Calculated properties

Nb3O24Sc11 [No. 1] by r²SCAN → mean electron effective mass 12.00 m_e
CaCu3O4 [No. 65] by r²SCAN → mean electron effective mass 1.20 m_e
H8N4TeZn [No. 4] by r2SCAN+rVV10 → mean electron effective mass 0.73 m_e
TiOBr [Pmmn] by r2SCAN+U+rVV10 → mean electron effective mass 2.20 m_e
PRuSb [No. 31] by r²SCAN → mean electron effective mass 0.79 m_e
BaO6PuTb [No. 163] by r²SCAN → mean electron effective mass 18.00 m_e
BiCaO6Ta [No. 163] by r²SCAN → mean electron effective mass 0.76 m_e
Ba3GeTe4 [Pmn21] by r2SCAN+rVV10 → mean electron effective mass 0.48 m_e
Sb2O2Se [I4/mmm] by r²SCAN → mean electron effective mass 0.21 m_e
NaBiMnCl6 [P-31c] by r2SCAN+U+rVV10 → mean electron effective mass 1.60 m_e
C18H17BrO4 [No. 2] by r2SCAN+rVV10 → mean electron effective mass 3.80 m_e
GaIrO5Sr [No. 15] by r²SCAN → mean electron effective mass 4.90 m_e
V2Te2O9 [Fdd2] by r²SCAN → mean electron effective mass 8.50 m_e
C10H22Cl2CuN2O8S2 [No. 2] by r2SCAN+rVV10 → mean electron effective mass 17.00 m_e
Cl6Cs2KTl3 [No. 12] by r2SCAN+rVV10 → mean electron effective mass 0.97 m_e
MgSnI4 [C2/m] by r2SCAN+rVV10 → mean electron effective mass 0.46 m_e
CsNaNpBr6 [P-31c] by r2SCAN+rVV10 → mean electron effective mass 42.00 m_e
F2H2NP [No. 14] by r2SCAN+rVV10 → mean electron effective mass 1.50 m_e
CaCl6Zr [No. 163] by r2SCAN+rVV10 → mean electron effective mass 7.50 m_e
Ba4Fe3O10 [No. 64] by r2SCAN+U → mean electron effective mass 20.00 m_e
CrMn2O4 [No. 15] by r2SCAN+U → mean electron effective mass 1.60 m_e
Br4I2Zr3 [No. 156] by r2SCAN+rVV10 → mean electron effective mass 0.70 m_e
Rb3MnCl6 [P21/c] by r2SCAN+U+rVV10 → mean electron effective mass 6.50 m_e
monoclinic double perovskite Lu2MnNiO6 by r2SCAN+U → mean electron effective mass 2.70 m_e